{"formula": "KSO3Cl", "sg": "P-3m1", "xc": "r2SCAN shifted to the HSE06 gap", "n(E ⊥ c) at 589 nm": 1.53, "c-axis refractive index at 589 nm": 1.63}
{"formula": "NdP3O9·3H2O", "sg": "P-6", "xc": "r2SCAN shifted to the HSE06 gap", "n(E ⊥ c) at 589 nm": 1.57, "c-axis refractive index at 589 nm": 1.62}
{"formula": "CoMgF₄", "sg": "No. 109", "xc": "r2SCAN+U shifted to the HSE06 gap", "n(E ⊥ c) at 589 nm": 1.46, "c-axis refractive index at 589 nm": 1.48}
{"formula": "C₁₁H₁₇N₃O₃", "sg": "No. 7", "xc": "r2SCAN+rVV10 shifted to the HSE06 gap", "principal refractive index at 589 nm (32° from a)": 1.54, "n_b(589 nm)": 1.83, "refractive index at 589 nm at 22° to the c axis": 1.89}
{"formula": "MnPbNaBr₅", "sg": "No. 15", "xc": "r2SCAN+U+rVV10 shifted to the HSE06 gap", "refractive index at 589 nm at 56° to the c axis": 1.98, "n_b(589 nm)": 1.98, "principal refractive index at 589 nm (31° from a)": 2.00}
{"formula": "ScPbTlCl₆", "sg": "No. 163", "xc": "r2SCAN shifted to the HSE06 gap + SOC", "n(E ⊥ c) at 589 nm": 1.99, "c-axis refractive index at 589 nm": 1.91}
{"formula": "PtK₂Br₆", "sg": "No. 12", "xc": "r2SCAN+rVV10 shifted to the HSE06 gap", "refractive index at 589 nm for light polarized nearly perpendicular to the ab plane": 2.34, "n_b(589 nm)": 2.36, "principal refractive index at 589 nm (8° from a)": 2.37}
{"formula": "NiNb2O6", "sg": "C2/m", "xc": "r2SCAN+U shifted to the HSE06 gap", "refractive index at 589 nm at 24° to the c axis": 2.26, "principal refractive index at 589 nm (47° from a)": 2.51, "n_b(589 nm)": 2.60}
{"formula": "Al₂BaGeS₆", "sg": "No. 1", "xc": "r2SCAN shifted to the HSE06 gap", "refractive index at 589 nm in a direction 38° from the b axis": 2.29, "principal refractive index at 589 nm (45° from a)": 2.30, "principal refractive index at 589 nm (47° from a)": 2.34}
{"formula": "ZrAgKSe₃", "sg": "No. 11", "xc": "r2SCAN+rVV10 shifted to the HSE06 gap", "principal refractive index at 589 nm (19° from a)": 2.89, "refractive index at 589 nm at 38° to the c axis": 3.22, "n_b(589 nm)": 3.57}
{"formula": "N₈H₂₂P₆O₁₈", "sg": "No. 2", "xc": "r2SCAN+rVV10 shifted to the HSE06 gap", "principal refractive index at 589 nm (44° from a)": 1.55, "refractive index at 589 nm at 44° to the c axis": 1.55, "refractive index at 589 nm in a direction 26° from the b axis": 1.56}
{"formula": "Tl2UV2S6", "sg": "C2/m", "xc": "r2SCAN shifted to the HSE06 gap", "n_b(589 nm)": 2.77, "refractive index at 589 nm at 8° to the c axis": 2.81, "index of refraction at 589 nm approximately perpendicular to the bc-plane": 3.29}
{"formula": "SmPr₂Rb₃O₆", "sg": "No. 12", "xc": "r2SCAN shifted to the HSE06 gap", "refractive index along c* at a wavelength of 589 nm": 1.83, "index of refraction along a at a wavelength of 589 nm": 1.92, "n_b(589 nm)": 1.92}
{"formula": "phosphophyllite (Zn₂Fe(PO₄)₂·4H₂O)", "xc": "r2SCAN+U shifted to the HSE06 gap", "refractive index at 589 nm at 49° to the c axis": 1.61, "principal refractive index at 589 nm (19° from a)": 1.64, "n_b(589 nm)": 1.65, "experiment": "refractive index = 1.595 (phosphophyllite, at 589 nm, least principal value)"}
{"formula": "Tl5PS4Br2", "sg": "Amm2", "xc": "r2SCAN+rVV10 shifted to the HSE06 gap", "index of refraction along a at a wavelength of 589 nm": 2.69, "n_b(589 nm)": 2.78, "c-axis refractive index at 589 nm": 2.56}
{"formula": "Pb3MnBr6Cl2", "sg": "C2/m", "xc": "r2SCAN+U+rVV10 shifted to the HSE06 gap", "refractive index at 589 nm at 24° to the c axis": 2.15, "n_b(589 nm)": 2.22, "principal refractive index at 589 nm (21° from a)": 2.26}